Simulation summary

- Hf0.5Zr0.5O2:(Ba,W) in the polar Pca2₁ phase, on 3.12% and 3.12% of cation sites respectively, stress-free, one quasi-random Hf15Zr15BaWO64 cell, uniform polarization reversal with the polar and spacer layers swapping roles: HSE06 on r2SCAN+rVV10 geometries (remark: not checked against measurements) transition-state energy for polarization switching, relative to the initial polar state 41.0 meV per formula unit
- polar orthorhombic (Pca21) HfO2 with In on 6.25% of the cation sites and compensating vacancies on 1.56% of the O sites, (111) film at -2% biaxial strain, one quasi-random Hf30In2O63 cell, uniform polarization reversal through the tetragonal structure: r2SCAN+rVV10 (remark: not checked against measurements; the tetragonal structure is distorted) transition-state energy for polarization switching, relative to the initial polar state 48.7 meV per formula unit, reaction energy of polarization switching, E_final − E_initial, without dopant rearrangement 4.6 meV per formula unit, spontaneous polarization Ps (half the switched charge along c) 53.1 μC/cm2, out-of-plane spontaneous polarization 31.7 μC/cm2
- ZrO2 in space group Pca2₁ (No. 29), (101) film at -2% biaxial strain, uniform polarization reversal through the tetragonal structure: r2SCAN+rVV10 (remark: not checked against measurements) transition-state energy for polarization switching, relative to the initial polar state 44.1 meV per formula unit, spontaneous polarization Ps (half the switched charge along c) 58.5 μC/cm2, out-of-plane spontaneous polarization 43.0 μC/cm2
- polar orthorhombic (Pca21) Hf0.5Zr0.5O2 with Ca on 6.25% of the cation sites and compensating vacancies on 3.12% of the O sites, (111) film at 0% biaxial strain, one quasi-random Hf15Zr15Ca2O62 cell, uniform polarization reversal with oxygen crossing the cation planes, through Pbcm: r²SCAN (remark: not checked against measurements) transition-state energy for polarization switching, relative to the initial polar state 152.9 meV per formula unit, reaction energy of polarization switching, E_final − E_initial, without dopant rearrangement 1.3 meV per formula unit, spontaneous polarization Ps (half the switched charge along c) 65.0 μC/cm2
- ferroelectric orthorhombic (Pca2_1) HfO2 with 3.12% uncompensated oxygen vacancies (per O site), (111) film at +2% biaxial strain, Hf32O62 cell, uniform polarization reversal with oxygen crossing the cation planes, through Pbcm: r2SCAN+rVV10 (remark: not checked against measurements) transition-state energy for polarization switching, relative to the initial polar state 170.5 meV per formula unit, reaction energy of polarization switching, E_final − E_initial, without dopant rearrangement 0.0 meV per formula unit, spontaneous polarization Ps (half the switched charge along c) 70.2 μC/cm2, out-of-plane spontaneous polarization 40.1 μC/cm2
- HfO2:(La,P) in the polar Pca2₁ phase, on 3.12% and 3.12% of cation sites respectively, stress-free, one quasi-random Hf30LaPO64 cell, lowest unconstrained path found for polarization reversal in 32 formula units: r2SCAN+rVV10 (remark: not checked against measurements) transition-state energy for polarization switching, relative to the initial polar state 28.3 meV per formula unit
- wurtzite AlN with Be on 16.7% of the cation sites and Ti on 16.7% of the cation sites, stress-free, one quasi-random Al32Be8Ti8N48 cell, uniform polarization reversal through the layered hexagonal structure: r²SCAN (remark: not checked against measurements) transition-state energy for polarization switching, relative to the initial polar state 145.4 meV per formula unit, reaction energy of polarization switching, E_final − E_initial, without dopant rearrangement -0.6 meV per formula unit, spontaneous polarization Ps (half the switched charge along c) 129.2 μC/cm2
- polar o-HfO2 with 6.25% of the cations replaced by Nd and 1.56% of the O sites left vacant as compensation, (001) film at -2% biaxial strain, one quasi-random Hf30Nd2O63 cell, uniform polarization reversal through the tetragonal structure: HSE06 on r2SCAN+rVV10 geometries (remark: not checked against measurements; the tetragonal structure is distorted) transition-state energy for polarization switching, relative to the initial polar state 65.3 meV per formula unit
- polar o-Hf0.5Zr0.5O2 with 6.25% of the cations replaced by Lu and 1.56% of the O sites left vacant as compensation, (111) film at -2% biaxial strain, one quasi-random Hf15Zr15Lu2O63 cell, uniform polarization reversal with oxygen crossing the cation planes, through Pbcm: HSE06 on r2SCAN+rVV10 geometries (remark: not checked against measurements) transition-state energy for polarization switching, relative to the initial polar state 167.9 meV per formula unit
- wurtzite-structure ZnS with 50% of its cation sites occupied by Cd, stress-free, one quasi-random Zn24Cd24S48 cell, uniform polarization reversal through the layered hexagonal structure: GGA-PBEsol (remark: not checked against measurements) transition-state energy for polarization switching, relative to the initial polar state 257.5 meV per formula unit, reaction energy of polarization switching, E_final − E_initial, without dopant rearrangement 0.2 meV per formula unit, spontaneous polarization Ps (half the switched charge along c) 58.6 μC/cm2
- Hf0.5Zr0.5O2:S in the polar Pca21 orthorhombic phase, 6.25% anion-site substitution, stress-free, one quasi-random Hf16Zr16O60S4 cell, lowest unconstrained path found for polarization reversal in 32 formula units: r²SCAN (remark: not checked against measurements; the path passes a structure below both polar states) transition-state energy for polarization switching, relative to the initial polar state 20.7 meV per formula unit
- wurtzite-structure BeO with 33.3% of its cation sites occupied by Zn, stress-free, one quasi-random Be32Zn16O48 cell, uniform polarization reversal through the layered hexagonal structure: HSE06 on r2SCAN+rVV10 geometries (remark: not checked against measurements) transition-state energy for polarization switching, relative to the initial polar state 236.5 meV per formula unit
- wurtzite AlN co-doped with 2.08% C and 2.08% O on the anion sublattice, stress-free, Al48CN46O cell, lowest unconstrained path found for polarization reversal in 48 formula units: r²SCAN (remark: not checked against measurements) transition-state energy for polarization switching, relative to the initial polar state 76.4 meV per formula unit
- wurtzite Al0.67Sc0.33N co-doped with 2.08% C and 2.08% O on the anion sublattice, stress-free, one quasi-random Al32Sc16CN46O cell, lowest unconstrained path found for polarization reversal in 48 formula units: HSE06 on r2SCAN+rVV10 geometries (remark: not checked against measurements) transition-state energy for polarization switching, relative to the initial polar state 62.5 meV per formula unit
- wurtzite AlN with Hf on 6.25% of the cation sites and compensating vacancies on 2.08% of the cation sites, (0001) film at -2% biaxial strain, one quasi-random Al44Hf3N48 cell, uniform polarization reversal through the layered hexagonal structure: r2SCAN+rVV10 (remark: not checked against measurements) transition-state energy for polarization switching, relative to the initial polar state 499.7 meV per formula unit, reaction energy of polarization switching, E_final − E_initial, without dopant rearrangement 3.3 meV per formula unit, spontaneous polarization Ps (half the switched charge along c) 138.1 μC/cm2
- polar o-Hf0.5Zr0.5O2 with 6.25% of the cations replaced by Er and 1.56% of the O sites left vacant as compensation, (111) film at +2% biaxial strain, one quasi-random Hf15Zr15Er2O63 cell, uniform polarization reversal with the polar and spacer layers swapping roles: LDA (remark: not checked against measurements) transition-state energy for polarization switching, relative to the initial polar state 25.2 meV per formula unit, reaction energy of polarization switching, E_final − E_initial, without dopant rearrangement 10.6 meV per formula unit, spontaneous polarization Ps (half the switched charge along c) 45.8 μC/cm2